Computed values

According to r²SCAN+D4, Bi11Sb [Pm, monoclinic] has a calculated Eg (freestanding monolayer) of 0.96 eV.
According to r2SCAN meta-GGA, Ni6BP2 [P-62m] has a formation enthalpy of -0.47 eV per atom.
At the r2SCAN meta-GGA level, CaCuAs [P6_3/mmc, hexagonal] shows a net magnetization of 0.00 μB per atom.
At the HSE06 hybrid DFT level, Au2(Se2O5)(SeO3)2 [C2/c, monoclinic] shows a calculated band gap of 3.06 eV.
According to r2SCAN meta-GGA, Ba2FeSbO6 [P3m1, trigonal] has a formation enthalpy of -2.34 eV per atom.
According to r2SCAN meta-GGA, RhNbO4 [P-1, triclinic] has a formation enthalpy of -2.03 eV per atom.
According to DFT (PBE), TiNiSb [F-43m] has a formation enthalpy of -0.49 eV per atom.
At the r2SCAN meta-GGA level, TiRu7B [Pmma, orthorhombic] (no spin) shows a theoretical density of 10.86 g/cm³, an E_coh of 6.20 eV per atom and a density of states at the Fermi level of 0.805 per eV per atom.
At the r²SCAN+rVV10 level, wurtzite CoO [P63mc] shows a maximum local moment m_max of 2.30 Bohr magnetons, a magnetization of 0.00 T and an energy gain of the FM state over the most stable alternative spin configuration of -91 meV per magnetic atom. In the lab, CoO (NaCl type, Fm-3m) shows an ordered moment of 3.8 μB (for Co, extrapolated to 0 K).
At the DFT (PBE) level, Na3YCl6 [R-3, rhombohedral] shows a K0 of 15 GPa.
According to r2SCAN meta-GGA, Na5ZnSiP [R3m] has a net magnetization of 0.00 μB per atom.
At the r²SCAN+rVV10 level, KBO2 [R-3c, rhombohedral] shows a formation enthalpy of -2.50 eV per atom. When it is measured, the formation enthalpy is -981.6 kJ/mol, or -2.543 eV/atom (298.15 K).